cation–anion codoped Pca2₁ Hf₀.₅Zr₀.₅O₂ (Sc on 6.25% of cation sites, Cl on 3.12% of anion sites), stress-free, one quasi-random Hf15Zr15Sc2O62Cl2 cell by r2SCAN+rVV10 => mean Sc charge state from Bader partitioning, positive for electron loss 2.08 e, mean Hf charge state from Bader partitioning, positive for electron loss 2.73 e, mean Zr charge state from Bader partitioning, positive for electron loss 2.68 e, mean O charge state from Bader partitioning, positive for electron loss -1.35 e, mean Cl charge state from Bader partitioning, positive for electron loss -0.70 e
Sc,Mo-codoped polar orthorhombic ZrO₂ (Pca2₁) with 12.5% Sc and 6.25% Mo on the cation sites, stress-free, one quasi-random Zr26Sc4Mo2O64 cell by r2SCAN+rVV10 => mean Sc charge state from Bader partitioning, positive for electron loss 2.13 e, mean Zr charge state from Bader partitioning, positive for electron loss 2.69 e, mean Mo charge state from Bader partitioning, positive for electron loss 2.84 e, mean O charge state from Bader partitioning, positive for electron loss -1.31 e